First-principles data

With DFT-PBE, we obtain for W3GeSi5 [Cm] a formation energy of -0.25 eV per atom. With revPBE, we obtain for AgMnF4 [P-43m] (remark: doubtful: it includes the strain energy of another functional's geometry) a formation energy of -1.81 eV per atom.